DFT results

amorphous InGaZnO_x (In/Ga/Zn molar ratio 2/1/1), Ga atom (bonded to 4 O and 1 H; to 4 O without the defect; 1.78 Å from the defect) at an O vacancy holding two H (charge +2; as one H on metal and a hydroxyl; the missing O was bonded to 2 Ga and 1 Zn; nearest metals Ga at 1.8 Å, Ga at 1.9 Å, Zn at 2.1 Å, Ga at 2.5 Å and Ga at 3.7 Å) | HSE06 on r2SCAN geometries (remark: such values missed their lab check; a learned potential made the glass) | ⁷¹Ga QCC (C_Q) 18.3 MHz
W in Im-3m, Cu migration by the vacancy mechanism, path: the lowest for long-range travel, on W's site, paired with a vacancy of W | GGA-PBEsol (remark: this method missed its lab check) | minimum eigenvalue of ΔP$_{ij}$ = P$_{ij}$(saddle) − ⟨P$_{ij}$(ground state)⟩, averaged over orientations, P being the elastic dipole tensor (positive for expansion) -5.0 eV | middle eigenvalue of ΔP = P$_{saddle}$ − ⟨P$_{ground}$ state⟩, with ⟨ ⟩ the average over orientations (positive for lattice expansion) 2.4 eV | largest eigenvalue of ΔP$_{ij}$ = P$_{ij}$(saddle) − ⟨P$_{ij}$(ground state)⟩ averaged over orientations (positive for lattice expansion) 2.9 eV
bare TiN(100), MoO2Cl2 adsorbed on a full inhibitor layer of pivalic acid (bound by tBuCOOH → C5H9O2* + ½ H2; 3.9 per nm²), 1.78 nm² cell | rev-vdW-DF2//r2SCAN+rVV10 (remark: not checked against measurements; the adsorbed precursor is ionized, so this holds only at about one per cell; the reference layer relaxed to a lower form) | adsorption energy for molecular (undissociated) adsorption, negative if favourable -0.53 eV
pristine α-Al$_2$O$_3$(0001), C atom (in C9H24HfN3; bonded to 3 H and C; 3.2 Å above the adsorbate-free surface's top heavy atom; one of 2 alike) of the adsorbed product of the step Hf(NEtMe)4 → Hf(NEtMe)3* + NEtMe*, adsorption density 0.73 nm⁻² | HSE06 ΔSCF on r2SCAN+rVV10 geometries (remark: not checked against measurements; the product may have lower forms) | BE(C 1s) − BE(C 1s of C bonded to 3 H and one C in Hf(NEtMe)4 gas) -0.37 eV